First-principles data

crystal, space group, case, functional, remark, result
orthorhombic Hf₃MoN₂, "Amm2, no. 38", -, DFT (LDA), -, density of states within about 0.4 eV of the Fermi level 0.496 states/eV per atom
Sr2Li2AlSn, P63mc, -, LAK, -, density of states within about 0.4 eV of the Fermi level 0.379 states/eV per atom
trigonal CGeSi₂, "P3m1, no. 156", "neutral carbon vacancy defect, 36-atom cell", DFT (LDA), -, density of states within about 0.4 eV of the Fermi level 0.191 states/eV per atom
NiCu2, Fmmm, -, r²SCAN+rVV10, -, density of states within about 0.4 eV of the Fermi level 0.675 states/eV per atom
orthorhombic Ge₅SiSn₄, "Imm2, no. 44", "antimony replacing tin (site 2 of 4), 5% Sb", DFT (r2SCAN), -, density of states within about 0.4 eV of the Fermi level 0.099 states/eV per atom
cubic NiTi₂, "Fm3̄m, no. 225", -, DFT (LDA), -, density of states within about 0.4 eV of the Fermi level 1.568 states/eV per atom
tetragonal MoO₁₂Re₃, "P4/mmm, no. 123", "neutral rhenium self-interstitial, 32-atom cell", AM05, doubtful, density of states within about 0.4 eV of the Fermi level 0.240 states/eV per atom
monoclinic HfSi₈Ti₇, "Pm, no. 6", "aluminum replacing silicon (site 8 of 8), 12.5% Al", DFT (r2SCAN), -, density of states within about 0.4 eV of the Fermi level 0.400 states/eV per atom
W2Mo2GeSi7, Pm, "neutral Si vacancy (site 7 of 7), 24-atom cell", DFT-PBE, -, density of states within about 0.4 eV of the Fermi level 0.366 states/eV per atom
monoclinic MnPd₄Zn, "P2₁/m, no. 11", "neutral palladium vacancy defect (next to 1 Mn, 8 Pd and 4 Zn), 24-atom cell", DFT-PBE, not the ground state, density of states within about 0.4 eV of the Fermi level 0.431 states/eV per atom; spin polarisation near the Fermi level 1.79 %; net spin moment of the cell 18.66 μB; largest spin moment on one atom 3.974 μB
hexagonal NiSe, "P6₃/mmc, no. 194", -, SCAN, -, density of states within about 0.4 eV of the Fermi level 0.664 states/eV per atom
hexagonal C₃Mo₂SiTi₂, "P6₃/mmc, no. 194", -, WC, -, density of states within about 0.4 eV of the Fermi level 0.455 states/eV per atom